formula; space group; case; functional; remark; result
strontium gallium niobium oxide Sr₂GaNbO₆; I4/m, tetragonal; (1 0 0) face, terminated by 2 O, with Sr₂GaNbO₂ beneath, from the bulk band edges; r2SCAN meta-GGA; -; ionization potential (IP) 6.82 eV
yttrium cobalt oxide YCo₃O₆; C2/m, monoclinic; point defect v_O, 8j site at (0.23, 0.33, 0.69); r²SCAN with HSE06 band edges; -; emission FWHM at room temperature for electron capture in charge state +1 0.34 eV
strontium lutetium copper sulfide SrLuCuS₃; Cmcm, orthorhombic; point defect Sr_Lu, in the growth regime where the defect forms most readily; r²SCAN with HSE06 band edges; -; formation energy (E_F = E_g/2) 0.36 eV
Sr₃(BO₃)As (101̄1); P6₃/mmc, hexagonal; terminated by half a layer of As, with Sr beneath; r2SCAN meta-GGA; -; "occupied surface-state energy relative to the VBM 0.62 eV; empty surface state depth below E_C 1.24 eV; tensile surface stress τ averaged over in-plane directions 0.2 N/m"
TlBi₂ intermetallic; P6/mmm, hexagonal; (101̄0) face, Tl-terminated, with Bi beneath; r²SCAN+rVV10; -; WF 3.52 eV
ammonium tetrafluoroaluminate (1 0 2); P4₂/mbc, tetragonal; terminated by half a layer of F, with HF₂, half a layer of F and 3 H beneath; r²SCAN+rVV10; -; outward relaxation of surface F atoms relative to the slab center -0.61 angstrom
NaBa₄Sb₃O₁₂; Im3̄m, cubic; point defect v_Na, in the growth regime where the defect forms most readily; r²SCAN with HSE06 band edges; further charges may be stable; "formation energy at the VBM for charge state +1 2.40 eV; formation energy at the VBM for charge state 0 2.08 eV; formation energy at the VBM for charge state -1 2.76 eV"
La2ZnIrO6; P21/c; (010) surface, ending in 2 O over La, from the bulk band edges; HSE06 hybrid DFT; -; ionization potential (IP) 5.54 eV
C₆H₁₂N₂NiO₆ (1 0 0); P2₁, monoclinic; terminated by H (out of CH₂), with half a layer of H, OH (out of COH), C (out of COH), half a layer of H, CH (out of CH₂), C, H and N beneath, from the bulk band edges; HSE06 hybrid DFT; -; CBM depth below vacuum 1.93 eV
TlLaGeSe4; Pbca; interstitial H, in the growth that favours it most; r²SCAN+rVV10 with HSE06 band edges; -; "formation energy at the VBM for charge state +1 0.38 eV; formation energy at the VBM for charge state -1 2.93 eV"
calcium magnesium arsenide Ca₂MgAs₂; Cmc2₁, orthorhombic; point defect Al_Mg; r²SCAN+rVV10 with HSE06 band edges; -; "charge-state transition level (+/0) referenced to the VBM 1.87 eV; charge-state transition level (+/0) under the CBM 0.02 eV"
Cd₂SnSiP₄; I4̄, tetragonal; point defect C_P; DD-RSH-CAM; further charges may be stable; "charge-state transition level (0/-) referenced to the VBM 0.27 eV; charge-state transition level (0/-) under the CBM 1.70 eV"
K₂CdSb(SH)S₃ (0 0 1); P1̄, triclinic; K-terminated, with Sb beneath, from the bulk band edges; HSE06 hybrid DFT; -; ionization potential (IP) 5.02 eV
alpha-gallium sesquioxide (0001); R3̄c, rhombohedral; Ga-terminated, with 3 O beneath; r2SCAN meta-GGA; -; surface energy 1.23 J m⁻²
Ag₂In₂Te₃S (1 1 0); C2, monoclinic; Ag-terminated, with Te beneath, from the bulk band edges; HSE06 hybrid DFT; -; ionization potential (IP) 5.41 eV
RuBrCl₅; C2/c, monoclinic; -; r²SCAN+rVV10; -; "layer exfoliation energy 13.5 meV/Å²; exfoliation energy E_exf 65 meV/atom; single-layer ionisation potential 7.17 eV; depth of the monolayer conduction band minimum below the vacuum level 6.29 eV"
copper scandium gallium oxide Cu₂ScGaO₄; P3̄m1, trigonal; point defect v_Ga, in the growth regime where the defect forms most readily; r²SCAN with HSE06 band edges; -; formation energy at the VBM for charge state -3 6.58 eV
CsUVO6; P21/c; (001) surface, ending in O over V, from the bulk band edges; HSE06 hybrid DFT; -; CBM depth below vacuum 4.03 eV
Ge₂TeSe; Pm, monoclinic; point defect v_Ge, 1a site (0, 0, 0), most favorable growth conditions for the defect; r²SCAN+rVV10 with HSE06 band edges; Its formation energy is below zero at every Fermi level, so either the crystal takes up this defect in bulk, or a competing phase that would limit it isn't listed; formation energy (E_F = E_g/2) -1.03 eV
calcium indium oxide Ca₄InO₅; I4/m, tetragonal; (3 1 0) face, Ca₄InO₅-terminated, with Ca₄InO₅ beneath; r2SCAN meta-GGA; -; surface energy 0.35 J m⁻²
θ-aluminum(III) oxide; C2/m, monoclinic; migration of the Fe_Al–v_Al pair, -3 charge state, unpaired electrons: 5; r2SCAN meta-GGA; -; "migration barrier along [0 1 0] 2.57 eV; highest TS energy among impurity hops 1.97 eV; two-dimensional migration barrier ΔE_m in the (1 0 0) plane (upper limit) 2.88 eV; upper bound on the 3D migration barrier 2.93 eV"
rhombohedral perovskite lanthanum aluminium oxide; -; Hᵢ–N_O pair; HSE06 hybrid DFT; the host may rearrange around N_O–H_i(+2); defect magnetic moment μ in the q = +2 state 0 Bohr magnetons
Sr2CoTaO6; Fm-3m; Ta on Co's site; r²SCAN with HSE06 band edges; further charges may be stable; "zero-phonon line (ZPL) for hole capture at q = +1 3.48 eV; lattice relaxation energy for hole capture by the +1 charge state 0.65 eV; mean phonon energy ħω for hole capture at q = +1 90 meV; lower bound on the electron–phonon coupling strength (Huang–Rhys S) for hole capture at defect charge +1 7.2; classical barrier height E_b for nonradiative h⁺ capture at q = +1 3.11 eV; emission peak energy for radiative hole capture in charge state +1 2.84 eV"
lithium triniobate; P2₁/c, monoclinic; neutral point defect v_O, lattice site 4e, (x, y, z) = (0.15, 0.07, 0.45), at the O-rich chemical potential; r2SCAN meta-GGA; -; "E_f (unrelaxed) 5.97 eV; net magnetic moment change Δμ 0.0 Bohr magnetons"